compound	case	functional	remark	result
the reaction BH3* → BH2* + H* on Mo(110) precovered with 5.3 Cl per nm²	1.12 nm² cell	harmonic transition-state theory on r2SCAN+rVV10//rev-vdW-DF2	the same calculation in rev-vdW-DF2 missed its lab check on clean surfaces' barriers	log10 of the forward rate constant in s⁻¹ (200 °C) 10.7; log10 of the forward rate constant in s⁻¹ (300 °C) 11.2; log10 of the forward rate constant in s⁻¹ (400 °C) 11.6
isolated neutral He–Se diatomic system	lowest of the calculated electronic states	scalar-relativistic r2SCAN	-	highest occupied orbital energy (0.07 Å apart) -9.30 eV; highest occupied orbital energy (0.1 Å apart) -9.23 eV; highest occupied orbital energy (0.125 Å apart) -9.13 eV; highest occupied orbital energy (0.15 Å apart) -9.01 eV; highest occupied orbital energy (0.2 Å apart) -8.85 eV; highest occupied orbital energy (0.25 Å apart) -8.79 eV
gaseous AlH(NCO)⁺	singlet, cation of: hydrido(isocyanato)aluminium	ωB97X-D3(BJ)	-	Hirshfeld charge on the Al atom 1.09 e; Hirshfeld charge on the H atom -0.02 e; Hirshfeld charge on the isocyanato ligand -0.07 e
reaction GeHCl₂(g) → GeHCl(g) + Cl(g)	-	ωB97M-V//ωB97X-D3(BJ)	not checked against measurements	bond dissociation energy at 0 K 2.53 eV